Simulation summary

According to r2SCAN, an O atom (bonded to 2 In and 1 Ga; 3.71 Å from the defect) at an O vacancy (charge +2; the missing O was bonded to 2 In and 1 Ga; nearest metals In at 2.6 Å, In at 2.6 Å, Zn at 2.8 Å, In at 2.9 Å and Ga at 3.1 Å) in amorphous InGaZnO4 (cooled at 270 K/ps) (remark: not checked against measurements; a learned potential made the glass; without the cell's charged background, about 0.2 eV higher per unit of positive charge; with the core hole its sign may differ) has an O 1s binding energy shift without final-state effects, relative to the O average in the defect-free film of -0.04 eV and an O 1s binding energy shift in the initial-state approximation, relative to the same atom without the defect of 0.22 eV.